{"formula": "Aurivillius-phase strontium bismuth tantalate", "sg": "Cmc2_1, no. 36", "xc": "DFT (r2SCAN)", "density [g/cm³]": 8.66, "energy above competing phases [meV/atom]": -19, "cohesive energy [eV/atom]": 6.02, "measured": "density = 8.801 g/cm³ (from XRD lattice parameters)"}
{"formula": "tellurantimony (antimony telluride)", "case": "no spin", "xc": "r2SCAN+D4", "density [g/cm³]": 6.28, "measured": "Sb2Te3 (R-3m): density = 6.29 g/cm³ (solid at its melting point)"}
{"formula": "MnCa3O4", "sg": "C2/m, no. 12", "xc": "r2SCAN+U", "density [g/cm³]": 3.81, "energy above competing phases [meV/atom]": 20}
{"formula": "kawazulite (Bi2Te2Se)", "xc": "r2SCAN+D4", "density [g/cm³]": 7.48, "energy above competing phases [meV/atom]": -12, "measured": "density = 8.08 g/cm³ (kawazulite, calculated from X-ray cell)"}
{"formula": "Al3PtLa", "sg": "I4mm, no. 107", "xc": "DFT (r2SCAN)", "density [g/cm³]": 6.75, "energy above competing phases [meV/atom]": -17, "cohesive energy [eV/atom]": 5.00, "states at Fermi level [per eV per atom]": 0.48}
{"formula": "AlFeZr", "sg": "Cmcm, no. 63", "xc": "DFT (r2SCAN)", "density [g/cm³]": 5.94, "energy above competing phases [meV/atom]": 13, "cohesive energy [eV/atom]": 5.05, "states at Fermi level [per eV per atom]": 0.58}
{"formula": "Sn3BaO4", "sg": "P-62c, no. 190", "xc": "DFT (r2SCAN)", "density [g/cm³]": 5.93, "energy above competing phases [meV/atom]": 33, "cohesive energy [eV/atom]": 4.75}
{"formula": "ZnY2BaO5", "sg": "Pnma, no. 62", "case": "no spin", "xc": "r2SCAN+U", "density [g/cm³]": 6.14}
{"formula": "InMg2AsN4", "sg": "Pmn2_1, no. 31", "xc": "DFT (r2SCAN)", "density [g/cm³]": 4.79, "energy above competing phases [meV/atom]": -12, "cohesive energy [eV/atom]": 4.01}
{"formula": "CuNi4Co2", "sg": "R-3m, no. 166", "xc": "DFT-PBEsol", "density [g/cm³]": 9.40, "energy above competing phases [meV/atom]": 21, "states at Fermi level [per eV per atom]": 1.11}
{"formula": "TaGeSi", "sg": "P3_212, no. 153", "xc": "DFT (r2SCAN)", "density [g/cm³]": 10.26, "energy above competing phases [meV/atom]": 84, "cohesive energy [eV/atom]": 5.78, "states at Fermi level [per eV per atom]": 0.40}
{"formula": "YInSe2", "sg": "R-3m", "xc": "DFT (r2SCAN)", "density [g/cm³]": 5.25, "energy above competing phases [meV/atom]": 36, "cohesive energy [eV/atom]": 4.41}